Calculated properties

Within r2SCAN meta-GGA, a Ga atom (bonded to 4 O; 3.71 Å from the defect) at interstitial H (charge -1; as H on metal; nearest metals In at 1.8 Å, In at 1.9 Å, Zn at 2.6 Å, Ga at 2.8 Å and In at 3.4 Å) in amorphous InGaZnO4 of low density (5.24 g/cm³) (remark: not checked against measurements; a learned potential made the glass; usually not the lowest form at this charge; includes a lasting rearrangement of the glass; without the cell's charged background, about 0.2 eV higher per unit of positive charge; with the core hole its sign may differ) is found to have an initial-state Ga 1s core-level binding energy shift relative to the Ga average in the defect-free film of 0.01 eV and an initial-state Ga 1s core-level binding energy shift relative to the same atom in the defect-free structure of 0.00 eV.